Calculated properties

Ge vacancy near the interface of pseudomorphic Si₀.₅Ge₀.₅ on Si(001), in the Si₀.₅Ge₀.₅, 2.1 Å away from interface 1, site bonded to 2 germanium and 2 silicon atoms | HSE06 (remark: one site in one model; this method missed its lab check) | a_iso (73Ge, atom with the most spin, q = -1): -183.2 MHz
H interstitial close to the Ge(001)/GeO₂ interface, 1.7 Å inside a-GeO₂ from interface 1, coordinated by 1 O (q = +1) or 1 H (q = -1) | HSE06 (remark: one site in one model; the H stays a proton, with its electrons on the stack's own atoms; this method missed its lab check) | a_iso (73Ge, atom with the most spin, q = 0): -376.1 MHz